Q: What does r²SCAN give for SrYRh4 (F-43m)?
A: The rigidity modulus is 52 GPa and the Young's modulus is 140 GPa.

Task: estimate the r²SCAN result for the (001) surface of ScInS3 (I41/amd).
Answer: ionization energy 6.1 eV